First-principles data

bixbyite In2O3 (space group Ia-3), C on O's site next to W on In's site | HSE06 (remark: the host may rearrange around C_O–W_In(+8); C_O–W_In(+8) may not be converged; C_O(+6) may not be converged; a level of C_O–W_In may be missing) | binding energy (positive if they attract) (Fermi level at the host's own trapped hole's level) -6.15 eV
ZnO, Cl_O-Si_Zn complex | r2SCAN | binding energy (positive if they attract) (Cl_O(+1) + Si_Zn(+2) → Cl_O–Si_Zn(+3)) -1.44 eV
fluorite CaF2, Y_Ca-F_i complex | HSE06 | binding energy (positive if they attract) (Fermi level at mid-gap) 0.61 eV | binding energy (positive if they attract) (between neutral defects) 7.52 eV
HfZrO4 (space group #7), F_O-Vac_Zr complex, ordered alloy phase | PBE0 (remark: F_O–v_Zr(+1) can rearrange into a lower defect; the host may rearrange around F_O–v_Zr(+1); F_O–v_Zr can rearrange into a lower defect; v_Zr(0) can rearrange into a lower defect; the host may rearrange around v_Zr(0); v_Zr can rearrange into a lower defect) | binding energy (positive if they attract) (F_O(+1) + v_Zr(0) → F_O–v_Zr(+1)) 0.54 eV